First-principles data

According to HISS, Hg_Ti in rutile titanium dioxide (P42/mnm) (total magnetic moment 1 μB for q = -1 and 0 μB for q = -2) (remark: one charge is never the lowest (negative U); depends on the cell's size; such values missed their lab check) has a luminescence band width at 0 K for capture of an electron by the defect with charge -1 of 0.59 eV.
According to DD-PBE0 + transition-state theory with r²SCAN prefactors, interstitial H in amorphous In-Ga-Zn oxide (In:Ga:Zn = 2:1:1) (mean over sites) (remark: a learned potential made the glass; not checked against measurements; in r2SCAN it would probably ionise first at some sites) has an order of magnitude (log10) of the per-second rate of the lowest-barrier H hop among the metals at 100 °C, charge state -1 of 2.6.
According to LC-ωPBE-D3(BJ)/SMD//B3LYP-D4, Si-N bond breaking by HF(aq) in SiCN modeled as a SiF3-NHCH3 cluster (extra explicit waters: 3, etchant: 1 M, mechanism: associative) (remark: this method missed its lab check) has a ΔG‡(TS4) vs. separated reactants, Si-N breaks, 3 H transfers, 25 °C of -3.2 kJ/mol and a Gibbs free energy change from the separated reactants to the product complex at 25 °C of -105.6 kJ/mol.
According to LDA on r²SCAN+rVV10 geometries, a 180° wall with an (010) wall plane in the polar o-phase (Pca2_1) of ZrO2 (with the tetragonal pattern reversed and the polar layers in register, which is locally Pbca) (remark: not checked against measurements) has a domain wall formation energy per unit area of -25.4 mJ/m² and a barrier for the whole wall to move one step, with oxygen staying in its cation tetrahedron of 450.1 mJ/m².
According to TASK, the amorphous Al2O3/bixbyite In2O3(001) interface with one nearby O atom replaced by C (distance from interface 1 into the amorphous Al2O3: 0.4 Å) (remark: one site in one model; the defect moves or rebonds away from this site; includes a wider rearrangement of the stack; the same calculation in HSE06 missed its lab check) has an E_V-referenced ε(+6/+4) of bixbyite In2O3 of 0.87 eV.
At the optB86b-vdW on r²SCAN geometries level, Re_Zr in ZrN (zirconium nitride) (Fm-3m) (remark: not checked against measurements) shows a Re impurity formation energy, referenced to bulk Re and bulk Zr of 4.91 eV.
At the r²SCAN level, Ta_Hf–H_i in ferroelectric orthorhombic hafnium oxide (charge -3, C1 symmetry, atom: the defect's H, with 1 Ta, 2 Hf and 3 O as neighbours) shows a single-atom spring constant k_max along the stiffest direction with all other atoms clamped of 13.5 eV/Å², a self-force constant along the middle principal axis with the rest of the lattice frozen of 6.37 eV/Å², an on-site IFC (softest axis, other atoms fixed) of 1.94 eV/Å² and an E_ZP(H) − E_ZP(D) in the harmonic approximation of 71 meV.
At the HSE06 on r²SCAN geometries level, an O atom (bonded to 3 In; 3.14 Å from the defect) at an O vacancy holding one H (charge +1; as H on metal; the missing O was bonded to 4 In; nearest metals In at 2.1 Å, In at 2.1 Å, In at 2.4 Å, In at 2.5 Å and Ga at 3.4 Å) in amorphous indium gallium oxide with an atomic In:Ga ratio of 2:1 (remark: such values missed their lab check; a learned potential made the glass) shows an electric quadrupole coupling constant C_Q of the O-17 nucleus of 3.92 MHz.
According to HSE, Hg_Ga in wurtzite gallium nitride (charge +1, spin 1, about Cs symmetry, nucleus: Ga with 4 N at 1.93 to 1.96 Å, 3.92 Å from the atom with the most spin, mean of 2 alike) (remark: the isotropic part lacks core polarization) has a ⁶⁹Ga isotropic hyperfine coupling of -18.0 MHz and an axial hyperfine coupling constant b of ⁶⁹Ga (with A∥ = a + 2b) of 1.13 MHz.
According to HSE06 (partly with r²SCAN force constants) + T-matrix and Boltzmann transport, Fe_In in ZnInGaO4 (indium gallium zinc oxide) (R3m) (ordered structure, charge state +1, 4 unpaired electrons, phonon-carrier scattering neglected, defect concentration 1×10²⁰ cm⁻³, directionally averaged) (remark: the same calculation in r2SCAN missed its lab check on dopants that give free carriers; leaves out scattering by the defect's spin or reorientation; the change in the bonds probably reaches beyond the atoms calculated; the real, disordered material conducts heat much less well) has a phonon thermal conductivity at 300 K with the defect's mass mismatch but unchanged force constants of 23.6 W m⁻¹ K⁻¹.
According to harmonic transition-state theory on RPBE//rev-vdW-DF2, the reaction Ru(Me-amd)2* + O* → Ru(CH3NC(CH3)NCH2)(Me-amd)* + OH* on Ru(10-15) (Me-amd: N,N'-dimethylacetamidinate) (remark: the barrier may be far too high, as the path may not begin at the reactant's lowest pose) has a base-10 logarithm of the per-site forward rate constant in s⁻¹ at 200 °C and unit coverages of -5.8, a base-10 logarithm of the per-site forward rate constant in s⁻¹ at 300 °C and unit coverages of -2.6, a base-10 logarithm of the per-site forward rate constant in s⁻¹ at 400 °C and unit coverages of -0.4 and a log10 of the reverse rate constant in s⁻¹ at 300 °C, per site at unit coverages of -2.3.
At the HSE level, Ni on Al's site in Al7BN8 (Cm) (an ordered alloy, on the 4b site with 4 N neighbours at a mean 1.90 Å) shows a closest nickel–nitrogen distance, charge state -1 of 1.96 Å, an off-center displacement of Ni (charge state -1) of 0.09 Å, a closest nickel–nitrogen distance, charge state -2 of 2.02 Å, an off-center displacement of Ni (charge state -2) of 0.26 Å, a closest nickel–nitrogen distance, charge state -3 of 1.94 Å and an off-center displacement of Ni (charge state -3) of 0.61 Å.
According to LAK on r²SCAN geometries, an In atom (bonded to 6 O; 3.89 Å from the defect) at an O vacancy holding one H (charge -1; as H on metal; the missing O was bonded to 4 In; nearest metals In at 1.6 Å, In at 2.0 Å, In at 2.3 Å, In at 2.7 Å and In at 3.8 Å) in amorphous 4:1:1 indium-gallium-zinc oxide (remark: such values missed their lab check, which had only other elements; a learned potential made the glass; it may ionize in a larger cell; metals trap two of the electrons, and in HSE06 such forms are almost never as stable as charge +1) has a ¹¹⁵In NQCC (C_Q) of -200 MHz.
At the CCSD(T)//ωB97X-D3(BJ) level, the gas-phase dissociative electron attachment e⁻ + LaCl3(NCMe) → LaCl2(NCMe)⁻ + Cl (NCMe: acetonitrile) (remark: not checked against measurements; a species has a lower, rearranged form) shows a thermodynamic threshold (T = 0 K) of 3.12 eV.
According to HSE06 on r²SCAN geometries, an O atom (bonded to 3 In; 2.96 Å from the defect) at interstitial H (charge +1; as a hydroxyl; nearest metals In at 2.7 Å, In at 2.7 Å, In at 2.7 Å, In at 3.2 Å and In at 3.2 Å) in amorphous In-Ga-Zn oxide (In:Ga:Zn = 10:1:1) (remark: such values missed their lab check; a learned potential made the glass; the structure isn't a minimum in HSE06) has an electric quadrupole coupling constant C_Q of the O-17 nucleus of -2.10 MHz.
At the rev-vdW-DF2 level, SiH3SiHSiH3 adsorbed on Si-terminated TaSi2(10-12) precovered with 9.2 Cl per nm² (slab cell with a surface area of 1.53 nm²) (remark: the surface itself rearranges; the layer rearranges into a higher form than its reference, and a lower one may exist; the layer has a lower arrangement that the search missed; may include a further rebuilding of the surface; the layer is metastable) shows a shortest Si-Si bond length at the adsorbate/surface interface of 2.38 Å, a maximum Si-H bond length within the adsorbate of 1.50 Å and an intra-adsorbate Si–Si bond length of 2.35 Å.
At the r²SCAN-D4/SMD//B3LYP-D4 level, the aqueous cleavage of the Al-N bond of Al(OH)F(H2O)-NHAl(OH)2(H2O) (a cluster model of AlN) by F⁻ (3 further explicit waters, etchant at 1 mol/L, a path on which the metal first binds the new group) (remark: this method missed its lab check; includes the metal's uptake of water; the metal may hold too few waters; forms with a further bridge, which can be much lower, were left out) shows a free energy of the pre-reaction complex with respect to the isolated reactants at 25 °C of -13.8 kJ/mol, an activation free energy ΔG‡ from the isolated reactants to TS1 at 25 °C (H transfer with formation of the Al-F bond) of -2.3 kJ/mol, a Gibbs energy with respect to the infinitely separated reactants of the intermediate with the bond intact and a new group other than water coordinated to the metal at 25 °C of -35.7 kJ/mol, a relative free energy of TS2 at 25 °C (Al-N cleavage, separated reactants taken as zero) of 8.3 kJ/mol and a Gibbs free energy change from the separated reactants to the product complex at 25 °C of -76.4 kJ/mol.
At the r²SCAN level, Mg on Al's site in α-Al2O3 (R-3c) (net spin 1 μB at charge 0 and 0 μB at charge -1) (remark: depends on the cell's size; from an extrapolated curve; such barriers missed their lab check, and real ones can be far lower) shows a classical h⁺ capture barrier (CCD curve crossing, q_initial = -1) of 0.03 eV and a non-radiative hole-capture barrier by Marcus theory, starting from charge state -1 of 0.03 eV.
According to rev-vdW-DF2//r²SCAN+rVV10, the ligand transfer F* + SiF2Cl2 → Cl* + SiF3Cl, which hands Cl to a top La atom (originally bonded to 9 F) on (0001) LaF3 surface (1.33 nm² slab cell) (remark: r2SCAN+rVV10 missed its lab check on barriers; a higher saddle may lie on the way; other bonds change too; the saddle covers only a later part of the step) has a ΔE_TS (relative to the separated reactants) of -0.23 eV.
At the r²SCAN + T-matrix level, Zn on Si's site in 4H-SiC (P63mc) (4H polytype, hexagonal (h) Si site, neutral, 2 unpaired electrons) (remark: not checked against measurements; leaves out scattering by the defect's spin or reorientation; rough, as its electronic state depends on the k-points) shows a ν_res, lowest resonant scattering frequency of phonons, sharp or broad, from phase shifts of 4.8 THz.
According to r²SCAN on r²SCAN+rVV10 geometries, a Ta atom (bonded to 5 F and H) of intact adsorbed TaF5 on Si(111) slab with every first-layer Si singly terminated by H (surface coverage 0.87 nm⁻²) (remark: less sure, as electrons probably drifted into a level that the hole pulls down) has a final-state Bader charge of Ta, including the core-hole charge of 3.02 e and a Bader electron gain ΔN of the adsorbate in response to core ionization (overestimates the transferred charge) of 0.22.
At the r²SCAN+rVV10 level, one N2 molecule in a-Ga2O3 (lowest-energy interstitial site of one cell, centre 2.19 Å from the nearest pristine host atom, shortest contact with the host N···O 2.51 Å, static configuration) (remark: a learned potential made the glass; bonds of the glass change) shows a highest harmonic vibrational wavenumber of the guest in the rigid glass of 2480 cm-1, a guest harm. vib. freq. (2nd highest, glass fixed) of 270 cm-1, a 3rd highest guest harmonic frequency in the frozen-host approximation of 230 cm-1, a 4th highest harmonic vibrational wavenumber of the guest in the rigid glass of 210 cm-1, a 5th highest harmonic vibrational wavenumber of the guest in the rigid glass of 170 cm-1 and a 6th highest harmonic vibrational wavenumber of the guest in the rigid glass of 140 cm-1.
According to r²SCAN, a freestanding 1.07 nm thick membrane with (111) surface orientation, made of ScAl (Pm-3m) (11-atomic-layer slab, Al termination on both surfaces, 300 K, current ∥ [1-21]) (remark: not checked against measurements) has a ballistic conductance per unit width for a Fermi level shift of -0.2 eV of 3.45 G₀/nm, a ballistic conductance per unit width for a Fermi level shift of -0.1 eV of 3.52 G₀/nm, a ballistic conductance per unit width for a Fermi level shift of +0.1 eV of 4.12 G₀/nm and a ballistic conductance per unit width for a Fermi level shift of +0.2 eV of 1.64 G₀/nm.
At the RPBE//rev-vdW-DF2 level, the reaction Al(N(CH3)2)2(Cp)* → Al(N(CH3)2)(Cp)* + N(CH3)2* on Al-terminated RuAl(100) (remark: an adsorbate's ring lies on the surface, and has nearly left its metal) shows an activation barrier relative to the adsorbed reactant of 0.71 eV.
According to r²SCAN, Si_Ga substitutional defect at a 30° Shockley partial with Ga core in GaSb (gallium antimonide) (F-43m) (Burgers vector 1/6⟨112⟩, line along ⟨110⟩, glide plane (111), core structure: glide set, with its core atoms paired along the line, one defect per 17.3 Å of line) has a distance between Si and its closest neighboring atom at the core, charge +1 of 2.53 Å, a Löwdin atomic charge of Si at the dislocation core (defect charge state +1) of 0.01 e, a distance from the dislocation core center to the most stable site, q = +1 of 0.6 Å and an excess Voronoi volume, in the undecorated dislocation core, of the lowest-energy site for defect charge +1 of -4.7 %.
At the B3LYP-D4/C-PCM level, the aqueous Si(SiH3)3–Cl + H3O⁺ acid hydrolysis reaction (Si–Cl cleavage, cluster model of Si following a halogen etch) (no-adduct direct mechanism, +1 explicit H2O, 1 M etchant) (remark: this method missed its lab check; rough, as its top isn't a saddle; with so few waters the barrier may be far off) shows a free-energy increase ΔG at 25 °C between the two states identified by ωB97M-V as setting the barrier of 119.7 kJ/mol.
According to PW6B95-D3(BJ)//ωB97X-D3(BJ), the reactant complex of the gas-phase abstraction Rh(EtCp)(CO)2 + F → Rh(cyclo[C(CH2CH2)CHCHCHCH])(CO)2 + HF (doublet spin state) (remark: not checked against measurements) has an enthalpy relative to the separated reactants at 298 K of -194.4 kJ/mol.
At the HSE06 ΔSCF on r²SCAN geometries level, a Ga atom (neighbours O at 1.86, 1.89, 1.92 and 2.04 Å; H at 1.82 Å; nearest metal Ga at 3.05 Å; 1.82 Å from the defect) at an O vacancy holding one H (charge -1; as H on metal; the missing O was bonded to 3 Ga; nearest metals Ga at 1.9 Å, Ga at 2.1 Å, Ga at 2.2 Å, Ga at 3.2 Å and Ga at 3.3 Å) in amorphous In-Ga oxide (In:Ga = 1:5) (remark: not checked against measurements; a learned potential made the glass; metals trap two of the electrons, and in HSE06 such forms are almost never as stable as charge +1; without the cell's charged background, about 0.2 eV higher per unit of positive charge) shows a Ga 2p core-level binding energy shift relative to the Ga average in the defect-free film of -0.37 eV.
At the HSE06 on r²SCAN+rVV10 geometries level, an unsupported 6-cation-layer (010) slab cleaved from ferroelectric o-Hf0.5Zr0.5O2 (Pca21) (c is the polar axis, cation planes alternate between Hf and Zr, 1×2 surface unit cell, nothing adsorbed) (remark: not checked against measurements; it may have no barrier to the lower form; only metastable; the k-mesh can miss a band edge) shows an ionisation energy I measured to the upper of the slab's two vacuum levels of 8.95 eV, an ionization energy of the surface with the lower vacuum level of 8.11 eV, an EA (higher-vacuum-level surface) of 3.70 eV and an electron affinity of the surface with the lower vacuum level of 2.86 eV.
According to r²SCAN on HSE06 geometries, Al_Y–v_O in cubic yttrium oxide (charge -1, spin 1/2, on the Y site with 6 O at a mean 2.28 Å, about C1 symmetry, nucleus: O with 4 Y at 2.25 to 2.31 Å, 4.16 Å from the atom with the most spin) has a ¹⁷O C_Q of -0.84 MHz and a Voronoi spin population of the atom of 0.026 electrons.
According to r²SCAN+rVV10//rev-vdW-DF2, the reaction Ni(tmeda)Cl2* + Si* → Ni(tmeda)Cl* + SiCl* on Ni/Si-terminated NiSi(010) (axes b < a < c) (tmeda: tetramethylethylenediamine) (remark: this method puts whole depositions too far uphill) has an energy change of the surface reaction, each species adsorbed on its own of -0.73 eV.
According to r²SCAN+rVV10 on r²SCAN geometries, (111) cleavage through a layer of substitutional Mo on Ir sites in Ir (iridium) (Fm-3m) (3.91 Mo atoms/nm² (1 per 4 primitive surface cells), charge-neutral supercell, cleaved between atomic layers 2.22 Å apart) (remark: not checked against measurements) has an energy per unit cross-sectional area to cleave into two relaxed surfaces of 6.10 J/m^2.